Within optB88-vdW//rev-vdW-DF2, Rh(111) with adsorbed RhCl3 (remark: the same calculation in rev-vdW-DF2 missed its lab check on binding energies; some starts fell apart, so it may be short-lived) is found to have a harmonic-oscillator adsorption free energy at 10 Pa, 200 °C of -3.50 eV, a harmonic-oscillator adsorption free energy at 10 Pa, 300 °C of -3.23 eV and a harmonic-oscillator adsorption free energy at 10 Pa, 400 °C of -2.96 eV. Within RPBE//rev-vdW-DF2, Al(EtCp) adsorbed on Al/Co-terminated CoAl(110) (remark: the same calculation in rev-vdW-DF2 missed its lab check on binding energies) is found to have a harmonic-oscillator adsorption free energy at 10 Pa, 200 °C of -0.86 eV, a harmonic-oscillator adsorption free energy at 10 Pa, 300 °C of -0.58 eV and a harmonic-oscillator adsorption free energy at 10 Pa, 400 °C of -0.31 eV. Within optB88-vdW//rev-vdW-DF2, Mo(111) with adsorbed AlF3 (remark: the same calculation in rev-vdW-DF2 missed its lab check on binding energies) is found to have a harmonic-oscillator adsorption free energy at 10 Pa, 200 °C of -1.91 eV, a harmonic-oscillator adsorption free energy at 10 Pa, 300 °C of -1.65 eV and a harmonic-oscillator adsorption free energy at 10 Pa, 400 °C of -1.39 eV. Within r2SCAN+rVV10//rev-vdW-DF2, W(110) with adsorbed SiBr3CH3 (remark: the same calculation in rev-vdW-DF2 missed its lab check on binding energies) is found to have a harmonic-oscillator adsorption free energy at 10 Pa, 200 °C of 0.19 eV, a harmonic-oscillator adsorption free energy at 10 Pa, 300 °C of 0.44 eV and a harmonic-oscillator adsorption free energy at 10 Pa, 400 °C of 0.69 eV. CH3CH(CH3)NCH2 adsorbed on NiSi(111) exposing both Ni and Si atoms was studied in RPBE//rev-vdW-DF2 (remark: the same calculation in rev-vdW-DF2 missed its lab check on binding energies), where its harmonic-oscillator adsorption free energy at 10 Pa, 200 °C equals 0.18 eV, its harmonic-oscillator adsorption free energy at 10 Pa, 300 °C equals 0.47 eV and its harmonic-oscillator adsorption free energy at 10 Pa, 400 °C equals 0.76 eV. Within optB88-vdW//rev-vdW-DF2, SiBrI3 adsorbed on Si-terminated TiSi(210) (axes b < c < a) (remark: the same calculation in rev-vdW-DF2 missed its lab check on binding energies; an adsorbate has partly split; some starts fell apart, so it may be short-lived) is found to have a harmonic-oscillator adsorption free energy at 10 Pa, 200 °C of -1.21 eV, a harmonic-oscillator adsorption free energy at 10 Pa, 300 °C of -0.95 eV and a harmonic-oscillator adsorption free energy at 10 Pa, 400 °C of -0.69 eV. Within RPBE//rev-vdW-DF2, CO adsorbed on Si-terminated C54-TiSi2(111) (remark: the same calculation in rev-vdW-DF2 missed its lab check on binding energies) is found to have a harmonic-oscillator adsorption free energy at 10 Pa, 200 °C of 0.26 eV, a harmonic-oscillator adsorption free energy at 10 Pa, 300 °C of 0.49 eV and a harmonic-oscillator adsorption free energy at 10 Pa, 400 °C of 0.72 eV. SiHF3/t-WSi2(112) (Si-terminated) was studied in optB88-vdW//rev-vdW-DF2 (remark: the same calculation in rev-vdW-DF2 missed its lab check on binding energies), where its harmonic-oscillator adsorption free energy at 10 Pa, 200 °C equals 0.81 eV, its harmonic-oscillator adsorption free energy at 10 Pa, 300 °C equals 1.02 eV and its harmonic-oscillator adsorption free energy at 10 Pa, 400 °C equals 1.23 eV. the MoF4 adsorbate on a Mo/Si-terminated (110) slab of tetragonal MoSi2 was studied in r2SCAN+rVV10//rev-vdW-DF2 (remark: the same calculation in rev-vdW-DF2 missed its lab check on binding energies), where its harmonic-oscillator adsorption free energy at 10 Pa, 200 °C equals -2.53 eV, its harmonic-oscillator adsorption free energy at 10 Pa, 300 °C equals -2.23 eV and its harmonic-oscillator adsorption free energy at 10 Pa, 400 °C equals -1.93 eV. Within RPBE//rev-vdW-DF2, AlH2(C5H7O2) at the Al/Rh-terminated RhAl (110) surface (acac: acetylacetonate) (remark: the same calculation in rev-vdW-DF2 missed its lab check on binding energies) is found to have a harmonic-oscillator adsorption free energy at 10 Pa, 200 °C of -0.93 eV, a harmonic-oscillator adsorption free energy at 10 Pa, 300 °C of -0.65 eV and a harmonic-oscillator adsorption free energy at 10 Pa, 400 °C of -0.38 eV. Pt(CH3)3Cp adsorbed on Si-terminated PtSi(011) (axes b < a < c) was studied in rev-vdW-DF2 (remark: this method missed its lab check on binding energies), where its harmonic-oscillator adsorption free energy at 10 Pa, 200 °C equals 0.56 eV, its harmonic-oscillator adsorption free energy at 10 Pa, 300 °C equals 0.84 eV and its harmonic-oscillator adsorption free energy at 10 Pa, 400 °C equals 1.12 eV. Within optB88-vdW//rev-vdW-DF2, Al(EtCp)(CH3)2 adsorbed on Al-terminated RuAl(100) (remark: the same calculation in rev-vdW-DF2 missed its lab check on binding energies) is found to have a harmonic-oscillator adsorption free energy at 10 Pa, 200 °C of -0.33 eV, a harmonic-oscillator adsorption free energy at 10 Pa, 300 °C of 0.00 eV and a harmonic-oscillator adsorption free energy at 10 Pa, 400 °C of 0.31 eV. AlI3 adsorbed on Al-terminated θ-CuAl2(001) was studied in RPBE//rev-vdW-DF2 (remark: the same calculation in rev-vdW-DF2 missed its lab check on binding energies; some starts fell apart, so it may be short-lived), where its harmonic-oscillator adsorption free energy at 10 Pa, 200 °C equals 0.04 eV, its harmonic-oscillator adsorption free energy at 10 Pa, 300 °C equals 0.31 eV and its harmonic-oscillator adsorption free energy at 10 Pa, 400 °C equals 0.57 eV. Within r2SCAN+rVV10//rev-vdW-DF2, Ru(10-15) with adsorbed CH3CH(CH3)CHC(CH3)CH3 (remark: the same calculation in rev-vdW-DF2 missed its lab check on binding energies) is found to have a harmonic-oscillator adsorption free energy at 10 Pa, 200 °C of -0.99 eV, a harmonic-oscillator adsorption free energy at 10 Pa, 300 °C of -0.69 eV and a harmonic-oscillator adsorption free energy at 10 Pa, 400 °C of -0.39 eV. Within rev-vdW-DF2, Al(CH3)I2 adsorbed on Al-terminated γ-TiAl(110) (remark: this method missed its lab check on binding energies; some starts fell apart, so it may be short-lived) is found to have a harmonic-oscillator adsorption free energy at 10 Pa, 200 °C of -0.54 eV, a harmonic-oscillator adsorption free energy at 10 Pa, 300 °C of -0.27 eV and a harmonic-oscillator adsorption free energy at 10 Pa, 400 °C of 0.00 eV. Al(CH3)2I adsorbed on the Al-terminated Al3Ta(110) surface was studied in r2SCAN+rVV10//rev-vdW-DF2 (remark: the same calculation in rev-vdW-DF2 missed its lab check on binding energies; some starts fell apart, so it may be short-lived), where its harmonic-oscillator adsorption free energy at 10 Pa, 200 °C equals -0.37 eV, its harmonic-oscillator adsorption free energy at 10 Pa, 300 °C equals -0.08 eV and its harmonic-oscillator adsorption free energy at 10 Pa, 400 °C equals 0.20 eV.